* Na$_{2}$Fe(HPO$_{3}$)$_{2}$ in Pnma: r²SCAN+U conduction-band density-of-states effective mass 15 m0, effective conduction band density of states (300 K) 1.5e+21 cm^-3, spacing of the two lowest conduction bands in the spin channel of the CBM 0.00 eV, density of states effective mass of holes 25 m0, effective valence band density of states (300 K) 3.2e+21 cm^-3, splitting between the top valence band and the next same-spin band 0.00 eV
* rubidium copper scandium chloride (Rb$_{2}$CuScCl$_{6}$) in Fm$\bar{3}$m: r²SCAN+rVV10 conduction-band density-of-states effective mass 19 m0, effective conduction band density of states (300 K) 2e+21 cm^-3, energy offset of the second conduction band from the first 0.00 eV, effective mass of a hole (m*$_{h}$) 2.2 m0, density of states effective mass of holes 13 m0, effective valence band density of states (300 K) 1.2e+21 cm^-3
* KCuTiSe3 in P21/m: r²SCAN conduction-band density-of-states effective mass 1.9 m0, effective conduction band density of states (300 K) 6.6e+19 cm^-3, energy offset of the second conduction band from the first 0.04 eV, effective mass of a hole (m*$_{h}$) 0.81 m0, density of states effective mass of holes 1.7 m0, effective valence band density of states (300 K) 5.7e+19 cm^-3
* strontium magnesium molybdenum nitride (SrMg$_{2}$MoN$_{4}$) in Pmn2$_{1}$: r²SCAN conduction-band density-of-states effective mass 6.4 m0, effective conduction band density of states (300 K) 4e+20 cm^-3, energy offset of the second conduction band from the first 0.00 eV, effective mass of a hole (m*$_{h}$) 2.3 m0, density of states effective mass of holes 4.8 m0, effective valence band density of states (300 K) 2.7e+20 cm^-3
* Ba3SiS5 in Pnma: r²SCAN+rVV10 conduction-band density-of-states effective mass 0.88 m0, effective conduction band density of states (300 K) 2.1e+19 cm^-3, energy offset of the second conduction band from the first 0.00 eV, effective mass of a hole (m*$_{h}$) 3.7 m0, density of states effective mass of holes 5.0 m0, effective valence band density of states (300 K) 2.8e+20 cm^-3
* thallium lead bromide (Tl$_{6}$PbBr$_{8}$) in R$\bar{3}$: r²SCAN+rVV10 conduction-band density-of-states effective mass 2.7 m0, effective conduction band density of states (300 K) 1.1e+20 cm^-3, energy offset of the second conduction band from the first 0.00 eV, effective mass of a hole (m*$_{h}$) 1.5 m0, density of states effective mass of holes 4.9 m0, effective valence band density of states (300 K) 2.8e+20 cm^-3
* potassium iron hydride (K$_{3}$Fe$_{2}$H$_{9}$) in P6$_{3}$/mmc: r²SCAN conduction-band density-of-states effective mass 23 m0, effective conduction band density of states (300 K) 2.7e+21 cm^-3, spacing of the two lowest conduction bands in the spin channel of the CBM 0.00 eV, density of states effective mass of holes 26 m0, effective valence band density of states (300 K) 3.3e+21 cm^-3, splitting between the top valence band and the next same-spin band 0.00 eV
* TlNbTeO6 in Ima2: r²SCAN conduction-band density-of-states effective mass 1.5 m0, effective conduction band density of states (300 K) 4.6e+19 cm^-3, energy offset of the second conduction band from the first 1.20 eV, effective mass of a hole (m*$_{h}$) 3.0 m0, density of states effective mass of holes 5.8 m0, effective valence band density of states (300 K) 3.5e+20 cm^-3